First-principles data

With PBEsol, we obtain for Ga₄InP₅ [#160] an energy of formation of -0.3 eV/atom. Calculations on the (100) surface of CaCo2BP [I4mm] (3.6 Å film) with LDA yield a work function of 3.5 eV. Calculations on Co₉YLa₂ [#12] with PBEsol yield a density of states within about 0.4 eV of the Fermi level of 1.399 states/eV per atom, a spin polarisation near the Fermi level of -54.35 % and a largest spin moment on one atom of 1.419 μB. With r2SCAN, we obtain for Cd substituting for Sn (Cd_Sn) in A15 SnMo₃ [#223] (1 in 8) a density of states within about 0.4 eV of the Fermi level of 0.542 states/eV per atom. With r2SCAN, we obtain for Ni substituting for Zn (Ni_Zn) in In₇Zn [#225] (1 in 4) (remark: doubtful) a substitution energy of 0.5 eV. Calculations on Au substituting for Ir in Y5Ir3 [P63/mcm] (1 in 12) with MS-B86bl (remark: doubtful: it includes the strain energy of another functional's geometry) yield a substitution energy of -0.2 eV. With PBEsol, we obtain for the (101̄0) surface of SnSc₂N [#194] (14.1 Å film) a work function of 3.3 eV. Calculations on the (100) surface of V5Ru2Fe [I4/mmm] (8.3 Å film) with HSE06 (remark: doubtful: it includes the strain energy of another functional's geometry) yield a surface energy of 3.2 J/m2. Calculations on Fe substituting for Ga (Fe_Ga) in GaTi₂C MAX phase [#194] (1 in 8) with HISS (remark: doubtful) yield a net spin moment of the cell of 1.654 μB. With r2SCAN, we obtain for Re substituting for Ta (Re_Ta) in TaKO₃ [#221] (1 in 7) (remark: doubtful: two programs disagree under PBEsol) a substitution energy of 6.0 eV. With PBEsol, we obtain for a (101̄0) surface slab of Ga₆YCa₂ (about 13 Å thick ({11-20} on the underlying hexagonal axes), with Sc for the outermost Ca) a density of states within about 0.2 eV of the Fermi level of 0.575 states/eV per atom. Calculations on a neutral vacancy on the Mn sublattice (V_Mn) in MnLiO₄ [#63] (48-atom cell) with r2SCAN yield a mean outward shift of the defect site's first shell of neighbours of -0.362 Å and a largest shift of a host atom of 0.918 Å. With HSE06, we obtain for the (101̄0) surface of Sn₂Al₃RhY₃ [#189] (6.2 Å film) (remark: doubtful: it includes the strain energy of another functional's geometry) a surface energy of 1.1 J/m2. With PBEsol, we obtain for the (110) surface of Ni₅Ta₂ [#72] (11.0 Å film) a calculated band gap of 0.0 eV. Calculations on a neutral vacancy on the Sr sublattice (V_Sr) (site 2 of 2) in AuSr₈As₅ [#82] (28-atom cell) with HSE06 yield a calculated widest gap near the Fermi level of 1.174 eV and a calculated gap between filled and empty levels of 0.000 eV. With SCAN+rVV10, we obtain for a neutral Li interstitial defect (Liᵢ) in Cr₂ScRbO₈ [#12] (36-atom cell) a calculated widest gap near the Fermi level of 2.078 eV and a calculated gap between filled and empty levels of 0.548 eV. Calculations on C substituting for N (next to 2 Al and 2 Sc) in Sc5Al3N8 [P-4] (1 in 16) with HSE06 yield a substitution energy of 4.3 eV. With r2SCAN, we obtain for Ti2TaRu3 [Cmmm] a density of states within about 0.2 eV of the Fermi level of 0.572 states/eV per atom. Calculations on neutral antisite Rh on the P sublattice (Rh_P) (next to 3 Rh) in PtRhLa₂P₂ [#156] (54-atom cell, from the pure elements) with PET-MAD-S 1.6 (machine-learned potential) yield a defect formation energy of 2.5 eV. Calculations on W substituting for Ta in Ta2Nb2Mn [I4/mmm] (1 in 10) with HSE06 (remark: doubtful: it includes the strain energy of another functional's geometry) yield a substitution energy of 0.5 eV. Calculations on I substituting for Cl (I_Cl) (site 2 of 2) in SnCu₂Cl₆ [#146] (1 in 24) with rVV10 yield a substitution energy of 0.6 eV. With PET-OMat-S (machine-learned potential), we obtain for the (100) surface of Al₅NbTi₂ [#139] (5.9 Å film) a surface energy of 1.6 J/m2. With PBEsol, we obtain for Ba3LaSr4Zn2 [Amm2] a density of states within about 0.4 eV of the Fermi level of 1.244 states/eV per atom and an energy of mixing from Ba2Sr2Zn and La2Sr2Zn in the I4/mmm structure of 18.76 meV/atom. With optB88-vdW, we obtain for Nb2MoSe2Te4 [P3m1] a density of states within about 0.4 eV of the Fermi level of 0.635 states/eV per atom.